## Ba2FeTaO6 in #225
r2SCAN+U results
conduction-band effective mass: 3.10 m0

## MgAlCrS4 in #74
r2SCAN results
conduction-band effective mass: 0.84 m0

## PaAt4 in #12
r2SCAN+rVV10 results
conduction-band effective mass: 28.00 m0

## URuH6 in #166
r2SCAN results
conduction-band effective mass: 3.80 m0

## Tl2CdSnBr6 in #146
r2SCAN+rVV10 results
conduction-band effective mass: 0.40 m0

## Rb2MgSnTe4 in I-42m
r2SCAN+rVV10 results
conduction-band effective mass: 0.44 m0

## Rb2Zn(SO4)2·6H2O in #14
r2SCAN results
conduction-band effective mass: 0.52 m0

## TiO in P1
r2SCAN+U results
conduction-band effective mass: 1.50 m0

## LiSnCl3 in R3c
r2SCAN+rVV10 results
conduction-band effective mass: 1.00 m0

## AmO2(IO3)2 in #14
r2SCAN+rVV10 results
conduction-band effective mass: 5.00 m0

## SbI3Br2Cl6 in #2
r2SCAN+rVV10 results
conduction-band effective mass: 2.70 m0

## CsNaTeCl6 in #149
r2SCAN+rVV10 results
conduction-band effective mass: 2.70 m0

## HfTe2S6 in #12
r2SCAN+rVV10 results
conduction-band effective mass: 0.43 m0

## C8H6ClNO3 in #78
r2SCAN+rVV10 results
conduction-band effective mass: 3.00 m0

## K3V2Cl7 in I4/mmm
r2SCAN+U+rVV10 results
conduction-band effective mass: 1.40 m0

## Ag3Sc3TiSe8 in R-3m
r2SCAN results
conduction-band effective mass: 1.60 m0